Computed values

DFT (r2SCAN) predicts that LaGa in #221 has an average Bader volume per La atom of 24.8 Å³ and an average Bader volume per Ga atom of 28.9 Å³.

DFT (r2SCAN) predicts that Ni14ZnSn in P4/mmm has an average Bader volume per Ni atom of 11.0 Å³, an average Bader volume per Zn atom of 10.8 Å³ and an average Bader volume per Sn atom of 14.3 Å³.

r2SCAN+rVV10 predicts that NbSeO₅ in #1 has an average Bader volume per Nb atom of 9.5 Å³, an average Bader volume per Se atom of 11.1 Å³ and an average Bader volume per O atom of 14.9 Å³.

DFT (r2SCAN) gives Mg2Pd4Zn3 in C2/m an average Bader volume per Mg atom of 5.3 Å³, an average Bader volume per Pd atom of 20.3 Å³ and an average Bader volume per Zn atom of 13.6 Å³.